Calculated properties

We ran transition-state theory on ωB97M-V//r2SCAN+rVV10 on the reaction SiHCl(g) + H* → SiH2Cl* (insertion in a surface bond) at a surface Si atom on H-covered 3C-SiC(001)-2×1 (1.52 nm² cell) (remark: not checked against measurements) and found that its log10 of the gas-surface reaction rate in s⁻¹ per free site at a reactant gas pressure of 1 Torr and 1100 °C is 2.6, its log10 of the gas-surface reaction rate in s⁻¹ per free site at a reactant gas pressure of 1 Torr and 1350 °C is 2.5, its log10 of the gas-surface reaction rate in s⁻¹ per free site at a reactant gas pressure of 1 Torr and 1600 °C is 2.5, its log10(k/s⁻¹) from the adsorbed state at 1100 °C is 11.7, its log10(k/s⁻¹) from the adsorbed state at 1350 °C is 11.9 and its log10(k/s⁻¹) from the adsorbed state at 1600 °C is 12.0.